Crystal, Symmetry, Case, Theory, Remark, E_form [eV]
WSiC₂, P6₃mc, "neutral W on the Si site (W(Si)), 32-atom cell, chemical potentials of the pure elements", PBEsol, -, 1.5
Ti₅ZrN₆, C2/m, "neutral vacancy on the N sublattice (V(N)) (next to 6 Ti), 24-atom cell, chemical potentials of the pure elements", MACE-MPA-0 (machine-learned potential), -, 2.6
WSeTe, -, "neutral Te on the Se site (Te(Se)) in a sheet, 36-atom cell, chemical potentials of the pure elements", PBE, -, 0.6
Mo₂TiWTe₈, Cm, "neutral W self-interstitial (Wᵢ), 24-atom cell, chemical potentials of the pure elements", optB88-vdW, doubtful: it includes the strain energy of another functional's geometry, 1.8